Calculated properties

* reaction Rh(CH2CHCHCH2)(Cp)* + H* → Rh(CH2CHCHCH2)* + CpH* on Rh(211) precovered with 11.2 H per nm², 1.78 nm² of surface per periodic cell: r2SCAN+rVV10//rev-vdW-DF2 (remark: the same calculation in rev-vdW-DF2 missed its lab check on clean surfaces' barriers; the barrier may be too low, as DFT didn't follow the whole path; DFT didn't follow the whole path; the slab's lower magnetic state isn't used) reaction barrier referenced to the separately adsorbed reactants 0.83 eV
* *CHCCCHCHO + *O → *CHCCCHCO + *OH on Ir(100): optB88-vdW//rev-vdW-DF2 (remark: the same calculation in rev-vdW-DF2 missed its lab check) reaction barrier referenced to the separately adsorbed reactants 1.18 eV
* I abstraction by adsorbed Al(N(CH3)2)3 from CuI* on Al/Cu-terminated η2-CuAl(001) (lattice axes ordered b < c < a), forming Al(N(CH3)2)3I* and Cu*: r2SCAN+rVV10//rev-vdW-DF2 (remark: the same calculation in rev-vdW-DF2 missed its lab check; the barrier may be too low, as DFT didn't follow the whole path) reaction barrier referenced to the separately adsorbed reactants 1.34 eV
* the reaction H2* + I* → HI* + H* on Al-terminated Al3Ta(110) precovered with 6.5 I per nm², 1.4 nm² cell: RPBE//rev-vdW-DF2 (remark: the layer rearranges into a higher form than its reference, and a lower one may exist; an adsorbed state may be short-lived; the layer has a lower arrangement that the search missed; only an estimate, as no saddle converged) reaction barrier referenced to the separately adsorbed reactants 1.12 eV
* the reaction PtF6* + H* → PtF5* + HF* on Si-terminated PtSi(011) (axes b < a < c) precovered with 2.5 H per nm², 1.58 nm² cell: rev-vdW-DF2 (remark: this method missed its lab check on clean surfaces' barriers; it may split as it lands; a lower path, on which other bonds change too, may exist; the path may rise further; only an estimate, as no saddle converged; further bonds break past the saddle) reaction barrier referenced to the separately adsorbed reactants 1.07 eV
* the reaction Co(EtCp)* + H* → Co* + EtCpH* on Co/Si-terminated CoSi2(110), EtCpH: 1-ethylcyclopentadiene: rev-vdW-DF2 (remark: this method missed its lab check) reaction barrier referenced to the separately adsorbed reactants 0.81 eV
* the reaction Al(CH3CH(CH2)CH3)3Cl* + Ni(tmeda)Cl* → Ni(CH3CH(CH2)CH3)(tmeda)Cl* + Al(CH3CH(CH2)CH3)2Cl* on Al-terminated NiAl(100), tmeda: tetramethylethylenediamine: rev-vdW-DF2 (remark: this method missed its lab check; close to its periodic image, so may depend on the cell's size; only an estimate, as no saddle converged) reaction barrier referenced to the separately adsorbed reactants 2.75 eV
* reaction Mo(N(CH3)2)3(NH2)* + H* → Mo(N(CH3)2)2(NH2)* + HN(CH3)2* on Mo/N-terminated β-Mo2N(001): RPBE//rev-vdW-DF2 (remark: the saddle is only one stage's, and another may be higher; DFT didn't follow the whole path) reaction barrier referenced to the separately adsorbed reactants 1.64 eV
* chlorine-assisted abstraction H2O* + Cl* → HCl* + OH* on Mo(321) precovered with 7.2 Cl per nm², 1.11 nm² of surface per periodic cell: rev-vdW-DF2 (remark: this method missed its lab check on clean surfaces' barriers) reaction barrier referenced to the separately adsorbed reactants 0.84 eV, reverse Ea relative to isolated adsorbed products 0.10 eV
* MoOCl4* + H* → MoOCl3* + HCl* step on the (110) facet of tetragonal-phase MoSi2 with Mo/Si termination: optB88-vdW//rev-vdW-DF2 (remark: the same calculation in rev-vdW-DF2 missed its lab check) reaction barrier referenced to the separately adsorbed reactants 1.35 eV
* the reaction Ti(CH3)Cl3* + H* → TiCl3* + CH4* on Al-terminated Al3Ti(110): r2SCAN+rVV10//rev-vdW-DF2 (remark: the same calculation in rev-vdW-DF2 missed its lab check; the barrier may be far too high, as the path may not begin at the reactant's lowest pose) reaction barrier referenced to the separately adsorbed reactants 0.99 eV
* reaction of adsorbed ZrBr4 with adsorbed AlI2 to adsorbed AlBrI2 and adsorbed ZrBr3 on Al-terminated D0₂₃-ZrAl3(110): RPBE//rev-vdW-DF2 (remark: further bonds break past the saddle) reaction barrier referenced to the separately adsorbed reactants 0.85 eV
* *CH2CCH2 + *O → *CH2CCH + *OH on Pt(111): r2SCAN+rVV10//rev-vdW-DF2 (remark: the same calculation in rev-vdW-DF2 missed its lab check) reaction barrier referenced to the separately adsorbed reactants 1.44 eV
* *CH3N(C)CH2CH(CH3)O + *O → *CH3N(C)CH2C(CH3)O + *OH on Ni(111): rev-vdW-DF2 (remark: this method missed its lab check) reaction barrier referenced to the separately adsorbed reactants 1.63 eV
* reaction HI* + O* → OH* + I* on Si-terminated ZrSi2(021) (axes c < a < b): optB88-vdW//rev-vdW-DF2 (remark: the same calculation in rev-vdW-DF2 missed its lab check) reaction barrier referenced to the separately adsorbed reactants 0.25 eV
* reaction Ru(dmpd)2* + O* → Ru(CH3C(CH2)CC(CH2)CH3)(dmpd)* + OH* on Ru(10-11), dmpd: 2,4-dimethylpentadienyl: RPBE//rev-vdW-DF2 reaction barrier referenced to the separately adsorbed reactants 1.04 eV
* reaction HfCpCl3* + H* → HfCl3* + CpH* on Si-terminated HfSi(210) (axes b < c < a): r2SCAN+rVV10//rev-vdW-DF2 (remark: the same calculation in rev-vdW-DF2 missed its lab check; only an estimate, as no saddle converged) reaction barrier referenced to the separately adsorbed reactants 2.48 eV
* the reaction Al(CH3)3Cl* + RuCl(CO)3* → Ru(CH3)Cl(CO)3* + Al(CH3)2Cl* on Al/Ru-terminated RuAl(110): r2SCAN+rVV10//rev-vdW-DF2 (remark: the same calculation in rev-vdW-DF2 missed its lab check; the barrier may be far too high, as the path may not begin at the reactant's lowest pose; only an estimate, as no saddle converged; the slab's lower magnetic state isn't used) reaction barrier referenced to the separately adsorbed reactants 1.46 eV
* reaction MoH2Cp2* + H* → MoH2(Cp)* + CpH* on Si-terminated Mo5Si3(110): optB88-vdW//rev-vdW-DF2 (remark: the same calculation in rev-vdW-DF2 missed its lab check; the path may rise further; only an estimate, as no saddle converged) reaction barrier referenced to the separately adsorbed reactants 1.37 eV
* HfI2* + H* → HfI* + HI* step on the (100) surface of HfN with mixed Hf/N termination: optB88-vdW//rev-vdW-DF2 (remark: the same calculation in rev-vdW-DF2 missed its lab check; freeing the products takes more than this barrier; a reactant or product has no intact minimum) reaction barrier referenced to the separately adsorbed reactants 3.07 eV
* the reaction SiH4* + Br* → SiH3* + HBr* on Si-terminated tetragonal WSi2(112) precovered with 6.4 Br per nm², 1.24 nm² cell: r2SCAN+rVV10//rev-vdW-DF2 (remark: the same calculation in rev-vdW-DF2 missed its lab check on clean surfaces' barriers; the surface itself rearranges; the layer rearranges into a higher form than its reference, and a lower one may exist; the layer has a lower arrangement that the search missed; the barrier may be too high, as the path starts above the reactants' lowest state) reaction barrier referenced to the separately adsorbed reactants 2.50 eV
* reaction H2O* + O* → 2 OH* on Si/Ti-terminated C54-TiSi2(131) (axes a < b < c): RPBE//rev-vdW-DF2 reaction barrier referenced to the separately adsorbed reactants 0.56 eV
* the reaction TaCpN* + H* → TaN* + CpH* on N-terminated ε-TaN(10-11): rev-vdW-DF2 (remark: this method missed its lab check; the saddle is only one stage's, and another may be higher; DFT didn't follow the whole path) reaction barrier referenced to the separately adsorbed reactants 3.06 eV